[GGA-PBEsol] Si(100)-(2×1) with 0.5 ML OH and 0.5 ML H (one of each on every dimer, OH all on one side of the row), band of the Si-O stretch of O bonded to Mo and Si (mixed with the Mo-O stretch of O bonded to Mo and Si; one mode per cell) at the reacting site after the step O-H* + MoO2Cl2 → O-MoO2Cl* + HCl, 1.2 nm² cell (remark: the product may have lower forms): mean length of the stretching bonds = 1.692 Å
[transition-state theory on rev-vdW-DF2//r2SCAN+rVV10] clean bixbyite Y2O3(111) surface, etch step *OH + *OH → *O + H2O(g) (H2O forming from OH and a neighbouring OH; once the site has reacted with 2 HBr), 1.94 nm² cell (remark: not checked against measurements; the initial surface may have a lower form; the products lie above the transition state; the saddle may be that of another motion): log10 of the rate constant of crossing the barrier in s⁻¹ (25 °C) = -21.9, log10 of the rate constant of crossing the barrier in s⁻¹ (250 °C) = -6.7, log10 of the rate constant of crossing the barrier in s⁻¹ (600 °C) = 1.3
[r2SCAN on HSE06 geometries] monoclinic Ga2O3, Ti-Be pair (Ti_Ga–Be_Ga), charge +1, spin 1/2, on the Ga site with 4 O at a mean 1.84 Å and the Ga site with 6 O at a mean 2.00 Å, about Cs symmetry, nucleus: O with 1 Be at 1.92 Å and 2 Ga at 2.10 Å, with the most spin (remark: in a test radical the isotropic part was over 25% off the all-electron value): isotropic ¹⁷O hyperfine coupling a = -102 MHz, axial ¹⁷O hyperfine coupling b (A∥ = a + 2b) = -123 MHz
[r2SCAN+rVV10] OCH3-terminated α-cristobalite SiO2(101) at 4.9 OCH3 nm⁻², etch step (*O)3Si(OCH3) + HF(g) + HF(g) → (*O)3SiF + CH3OH(g) + HF(g) (HF replacing OCH3, with a second HF as the proton's relay), 1.63 nm² cell (remark: this method missed its lab check on barriers): activation barrier (from the adsorbed state) = 0.87 eV, transition-state energy (relative to the separated reactants) = -0.18 eV, reverse barrier (from the adsorbed products) = 1.27 eV, overall barrier (largest rise from any state to a later one, desorption included) = 1.16 eV
[r²SCAN] intermetallic NbAl3 [I4/mmm], D022 structure, in tension along [101], other stresses relaxed: transverse strain (perpendicular to the load and to [010], at 1% tensile strain) = -0.1 %, transverse strain (perpendicular to the load and to [010], at 2.5% tensile strain) = -0.3 %, transverse strain (perpendicular to the load and to [010], at 5% tensile strain) = -0.5 %, transverse strain (perpendicular to the load and to [010], at 7.5% tensile strain) = -0.6 %, transverse strain (perpendicular to the load and to [010], at 10% tensile strain) = -0.8 %, transverse strain (perpendicular to the load and to [010], at 12.5% tensile strain) = -0.8 %
[HSE06 ΔSCF on r2SCAN+rVV10 geometries] hydroxylated m-ZrO2(001) at a bridging OH coverage of 7.5 nm⁻², Cl atom (in AlCl2; bonded to Al, and to Zr of the surface; accepting an H bond from O) of the adsorbed product of the step O-H* + AlCl3 → O-AlCl2* + HCl, coverage 0.93 per nm² (remark: not checked against measurements; the product may have lower forms): core-level Cl 2p3/2 binding-energy shift (relative to Cl bonded to Al in gaseous AlCl3) = -2.84 eV
[DD-r2SCAN] rock-salt MgO, Ga at the Mg position (Ga_Mg), net spin 0 μB at charge +1 and 1 μB at charge 0 (remark: one charge is never the lowest (negative U); from an extrapolated curve; such values missed their lab check): relaxation energy (charge 0, from the geometry of charge +1) = 1.79 eV, Huang Rhys factor (charge 0, from the geometry of charge +1) = 25
[RPBE on rescaled r2SCAN geometries] molybdenum nitride (MoN) [Pnma], O diffusing interstitially, at rest O takes a site of N and pushes that atom out (remark: not checked against measurements; the lowest interstitial has a host atom off its site, which may take a high barrier to reach; in the undisturbed crystal it would dissolve less, bind to vacancies much more strongly and perhaps move faster; the small cell strains the saddle, raising its energy; one hop wasn't confirmed by a DFT saddle, so a barrier may be higher; a lower path may have been missed; reaching this path from the most stable site may cost more): migration barrier for diffusion along [010] (without zero-point energy) = 2.31 eV, migration barrier for diffusion along [010] (with zero-point energy from r2SCAN) = 2.32 eV
[LAK with a full core hole on r2SCAN geometries] gallium zinc oxide (amorphous, 1 Ga per 2 Zn), O atom (neighbours Ga at 1.82 Å (which has 4 O), Zn at 1.92 Å (4 O), Zn at 1.93 Å (4 O); 2.99 Å from the defect) at an O vacancy (charge 0; the missing O was bonded to 4 Zn; nearest metals Zn at 1.5 Å, Zn at 1.5 Å, Zn at 1.8 Å, Ga at 2.9 Å and Zn at 3.0 Å), 1 eV broadening, energy scale calibrated to ZnO's measured peak (remark: not checked against measurements; a learned potential made the glass): peak cross-section of the O K-edge absorption (1st of 2 peaks) = 1.09 Mb, peak cross-section of the O K-edge absorption (2nd of 2 peaks) = 0.35 Mb
[rev-vdW-DF2] (111) face of bare aluminum, ordered monolayer of the alkyne C6H10 (R-C≡CH → RCC* + ½ H2, R = butyl), 3.63 molecules per nm², 1 per cell (remark: not checked against measurements): work function of the uncoated surface = 4.25 eV
[r²SCAN] a-InGaZnO4 at a low density of 5.24 g/cm³, Zn atom (with a share of the trapped electrons; neighbours O at 2.01, 2.02 and 2.03 Å; nearest metal Zn at 2.56 Å; 1.86 Å from the defect) at an O vacancy with one H 3.7 Å away (charge -1; as H on metal; the missing O was bonded to 1 In and 2 Zn; the metals nearest to the vacant site are In at 1.7 Å, Zn at 1.8 Å, Zn at 1.9 Å, Zn at 2.5 Å and Zn at 3.2 Å) (remark: not checked against measurements; a learned potential made the glass; metals trap two of the electrons, and in HSE06 such forms are almost never as stable as charge +1; without the cell's charged background, about 0.2 eV higher per unit of positive charge; with the core hole its sign may differ): initial-state Zn 1s binding-energy shift (relative to its element's mean in the defect-free film) = 0.80 eV, initial-state Zn 1s binding-energy shift (relative to the same atom without the defect) = 0.86 eV
[one-shot HSE06 on r2SCAN+rVV10 orbitals and geometries] a free-standing (010) film of 6 cation layers cut from antipolar orthorhombic (Pbca) Hf0.5Zr0.5O2, indexed on a 10.0 × 5.2 × 5.1 Å cell, Hf and Zr in alternate planes, bare (remark: not checked against measurements; it may have no barrier to the lower form; only metastable): surface energy (mean of both faces) = 1.66 J/m², energy relative to the bulk monoclinic (P21/c) phase = 492.8 meV per cation
[LAK on r2SCAN geometries] amorphous In-Ga-Zn oxide (In:Ga:Zn = 1:1:4), Ga atom (bonded to 4 O; 3.63 Å from the defect) at interstitial H (charge +1; as a hydroxyl; nearest metals Zn at 2.4 Å, In at 2.5 Å, Zn at 2.5 Å, In at 2.6 Å and Zn at 2.7 Å) (remark: such values missed their lab check; a learned potential made the glass; includes a lasting rearrangement of the glass): quadrupole coupling C_Q of ⁷¹Ga = -16.1 MHz
[optB88-vdW//rev-vdW-DF2] the reaction Al(N(CH3)2)3* → Al(N(CH3)2)2* + N(CH3)2* on Al-terminated RuAl(100) precovered with 1.9 tmm per nm², 1.61 nm² cell, tmm: trimethylenemethane (remark: the same calculation in rev-vdW-DF2 missed its lab check on clean surfaces' barriers): activation barrier from the adsorbed reactant = 0.69 eV, energy of the transition state relative to the gas-phase reactant = -1.76 eV, energy of the transition state less that on the clean surface, both relative to the gas = 0.51 eV
[r²SCAN] intermetallic Al3Ir [P63/mmc], freestanding NW (wire axis ∥ [2-1-10], D = 0.43 nm), 4 atoms per repeat, as Al3Ir (remark: magnetic here, unlike the bulk, perhaps spuriously; another spin state competes): density of states at the Fermi level = 0.275 states/(eV atom)
[HISS] wurtzite GaN [P63mc], P on N's site next to interstitial F, net spin 1 μB at charge +2 and 0 μB at charge +1, in a metastable form at charge +1 (remark: it has rearranged away from the named sites; one charge is never the lowest (negative U); such values missed their lab check): relaxation energy (charge +2, from the geometry of charge +1) = 0.83 eV, Huang Rhys factor (charge +2, from the geometry of charge +1) = 26, effective phonon energy (charge +2, along the +2/+1 configuration coordinate) = 28 meV, relaxation energy (charge +1, from the geometry of charge +2) = 0.68 eV, Huang Rhys factor (charge +1, from the geometry of charge +2) = 21, effective phonon energy (charge +1, along the +2/+1 configuration coordinate) = 27 meV